## elpasolite Cs2LiGdBr6
r2SCAN+rVV10 results
max. NQR freq. (Br): 33.0 MHz